Calculated properties

At the r2SCAN meta-GGA level, a (110)-oriented surface of CrMnIrSi in F-43m (6.2 Å thick film) (remark: doubtful) shows a work function of 4.87 eV.